First-principles data

Calculations on Hg$_2$CdTe$_3$ (space group #36) with r2SCAN yield a lowest zone-center optical phonon frequency (negative if imaginary) of 18.11 cm-1.
Calculations on SbTe5 (space group P2/m) with LDA yield a lowest zone-center optical phonon frequency (negative if imaginary) of 30.73 cm-1.